Task: estimate the r2SCAN+rVV10//rev-vdW-DF2 result for the reaction Al(CH2CHCH2)(N(CH3)2)* → Al(N(CH3)2)* + CH2CHCH2* on Al-terminated Ni2Al3(10-11) (remark: the same calculation in rev-vdW-DF2 missed its lab check; the barrier may be too low, as DFT didn't follow the whole path).
Answer: activation barrier from the adsorbed reactant 1.17 eV

Task: estimate the RPBE//rev-vdW-DF2 result for the reaction Rh(acac)(cod)* → Rh(cod)* + acac* on Rh(211) precovered with 11.2 B per nm² (1.78 nm² cell, acac: acetylacetonate, cod: 1,5-cyclooctadiene) (remark: the surface itself rearranges; the reactant is unbound in this method, so this means little).
Answer: activation barrier from the adsorbed reactant 0.25 eV